HSEsol gives a free-standing 2D crystal of tin telluride SnTe in R-3m, #166 (3-layer) an IP of 4.35 eV.